Calculated properties

With PBEsol, we obtain for Cd10SSe8Te in Cm, #8 an enthalpy of formation of -0.54 eV per atom.